{"formula": "AuPt₂La₂(100)", "sg": "P4/mbm, No. 127", "case": "11.5 Å film", "xc": "r²SCAN", "mean distance to the nearest neighbour [Å]": 2.888, "distance between the film's outermost nuclei [Å]": 10.47, "shortest distance between two atoms [Å]": 2.780}
{"formula": "Ag3Cu", "sg": "P4/nmm", "case": "(001) surface, 15.3 Å film", "xc": "r²SCAN", "density of states within about 0.2 eV of the Fermi level [states/eV per atom]": 0.278}
{"formula": "Al₃Ga₄ZnSr₂", "sg": "P-4m2, No. 115", "case": "neutral V_Al center (5-fold site), 30-atom cell", "xc": "r2SCAN+rVV10", "density of states within about 0.4 eV of the Fermi level [states/eV per atom]": 0.304}
{"formula": "VNi", "sg": "P4/nmm", "case": "neutral Ni vacancy, 32-atom cell", "xc": "LDA", "density of states within about 0.4 eV of the Fermi level [states/eV per atom]": 1.018}
{"formula": "CuAuV₄C₂", "sg": "P-6m2, No. 187", "xc": "r²SCAN", "density of states within about 0.2 eV of the Fermi level [states/eV per atom]": 0.679}
{"formula": "PdPt₈", "case": "slab model of the (110) surface, about 12 Å thick ({100} on the underlying cubic axes), with Ir for the outermost Pt", "xc": "r²SCAN", "density of states within about 0.2 eV of the Fermi level [states/eV per atom]": 1.392}
{"formula": "Hf₃C₂Si", "sg": "P6₃/mmc, No. 194", "case": "neutral Bᵢ center, 36-atom cell", "xc": "BEEF-vdW", "density of states within about 0.4 eV of the Fermi level [states/eV per atom]": 0.265}
{"formula": "Ga₂Fe₃", "sg": "R-3m, No. 166", "xc": "MACE-MPA-0 (machine-learned potential)", "volume [Å³/atom]": 14}
{"formula": "AuGa", "sg": "Pnma", "case": "(100) surface, 9.1 Å film", "xc": "PBEsol", "surface energy [J/m2]": 1.0}
{"formula": "Hg₄CdSSe₄(010)", "sg": "Imm2, No. 44", "case": "8.6 Å film", "xc": "r²SCAN", "electron affinity [eV]": 4.7}
{"formula": "HfZrTaSi6", "sg": "P2", "case": "Nb substituting for Ta, 1 in 4", "xc": "r²SCAN", "density of states within about 0.4 eV of the Fermi level [states/eV per atom]": 0.264}
{"formula": "SnPd₂Tm", "sg": "Fm-3m, No. 225", "xc": "WC", "density of states within about 0.2 eV of the Fermi level [states/eV per atom]": 4.416, "mean Fermi velocity [10⁵ m/s]": 0.822, "spin polarisation near the Fermi level [%]": -89.73, "largest spin moment on one atom [μB]": 1.415}
{"formula": "B2 TiRu", "sg": "Pm-3m", "case": "Rh substituting for Ru, 1 in 16", "xc": "PBEsol", "substitution energy [eV]": -0.1}
{"formula": "AlBaGe", "sg": "P-6m2, No. 187", "case": "neutral V_Ba center, 24-atom cell", "xc": "LDA", "density of states within about 0.4 eV of the Fermi level [states/eV per atom]": 0.478}
{"formula": "Rh₃Ir₃Pu₂B₄", "sg": "P6/mmm, No. 191", "xc": "BEEF-vdW", "density of states within about 0.4 eV of the Fermi level [states/eV per atom]": 0.936, "spin polarisation near the Fermi level [%]": 70.49, "largest spin moment on one atom [μB]": 5.396}
{"formula": "Cd₅Se₄Te(100)", "sg": "I-4, No. 82", "case": "14.6 Å film", "xc": "PBEsol", "surface energy [J/m2]": 0.6}
{"formula": "InSbGeTe₄", "sg": "R3m, No. 160", "case": "two-dimensional (2D) nanosheet, 1 layer", "xc": "optPBE-vdW", "remark": "doubtful", "ionization potential [eV]": 5.5}
{"formula": "copper(II) tantalate (CuTa₂O₆)", "sg": "P-1, No. 2", "xc": "PBEsol", "remark": "not the ground state", "largest spin moment on one atom [μB]": 0.620}
{"formula": "SnY₄PTe₂", "sg": "P2/m, No. 10", "case": "I_Te center (site 1 of 2), 1 in 8", "xc": "r²SCAN", "density of states within about 0.4 eV of the Fermi level [states/eV per atom]": 0.331}
{"formula": "Ca3La2", "sg": "R-3m", "case": "neutral Ca interstitial, 35-atom cell", "xc": "r²SCAN", "remark": "doubtful: the result may have an error that comes from the set-up or the analysis", "largest shift of a host atom [Å]": 2.938}
{"formula": "Pb₃Th", "case": "slab model of the (111) surface, about 11 Å thick", "xc": "LDA", "density of states within about 0.2 eV of the Fermi level [states/eV per atom]": 0.811}
{"formula": "Cr₂TeO₆", "case": "slab model of the (001) surface, about 9 Å thick, with Se for the outermost O", "xc": "r²SCAN", "theoretical band gap [eV]": 0.0}
{"formula": "sanmartinite (zinc tungstate)", "case": "Ti_W center, 1 in 4", "xc": "r²SCAN", "lattice constant a [Å]": 4.623, "lattice constant b [Å]": 5.711, "lattice constant c [Å]": 4.952, "mean distance from the doped site to its 6 nearest neighbours [Å]": 1.978, "change in volume per atom [%]": -0.542}
{"formula": "CuY₃", "sg": "P4/mmm, No. 123", "case": "Au_Cu center, 25% Au", "xc": "r2SCAN+SOC", "density of states within about 0.4 eV of the Fermi level [states/eV per atom]": 1.276}
{"formula": "WZr₄Ge₃", "sg": "I4/mcm, No. 140", "xc": "PBEsol", "volume [Å³/atom]": 18}
{"formula": "orthorhombic lanthanum tantalate(110)", "case": "11.4 Å film", "xc": "r²SCAN", "ionization potential [eV]": 5.9}
{"formula": "Rb2NaNiF6", "sg": "Fm-3m", "case": "(110) surface, 11.8 Å film", "xc": "HSEsol", "remark": "doubtful: the result may owe much to the strain of another method's geometry", "theoretical band gap [eV]": 0.8}
{"formula": "NbSeBr₃", "sg": "P2/c, No. 13", "xc": "HSEsol", "theoretical widest gap near the Fermi level [eV]": 1.666, "theoretical gap between filled and empty levels [eV]": 1.666}
{"formula": "Ga2Al3PSb2As2", "sg": "C2", "xc": "PBEsol", "remark": "doubtful: it relaxed to a cell whose proportions differ from the given one's by over 8%", "formation energy [eV/atom]": -0.3}
{"formula": "CdMg₃Na₂Cs₂Sb₄", "sg": "Cm, No. 8", "xc": "PBEsol", "volume [Å³/atom]": 32}
{"formula": "Ga₄NiRu₂La(10-10)", "sg": "R-3m, No. 166", "case": "6.0 Å film", "xc": "PBEsol", "work function [eV]": 4.0}
{"formula": "Sb₆S₃Se₂Te₄", "sg": "Cm, No. 8", "case": "two-dimensional (2D) nanosheet, 2 layers", "xc": "LDA", "remark": "doubtful", "ionization potential [eV]": 5.1}